With r2SCAN, we obtain for Sr2YAuO6 (Fm-3m) (on the lattice of Ba2YAuO6) a lowest optical phonon at the zone centre (negative if imaginary) of -146.8 cm⁻¹, a mean electronic relative permittivity of 4.960, a long-wavelength refractive index (mean over directions) of 2.227 and a birefringence (extraordinary less ordinary index) of 0.000.
With SCAN, we obtain for SrGe2S3 (P-3m1) a hole mass (harmonic mean over directions) of 0.260 m_e.